- CuInP2S6-type monolayer of CuBiP2S6 at the transition state of uniform reversal with its dipole like the polar form's, dipole aligned upward, vertical external field D/ε0, field positive when up, atoms frozen: LDA (remark: not checked against measurements) energy relative to its polar form at 2 V/nm 170.29 meV per 10-atom cell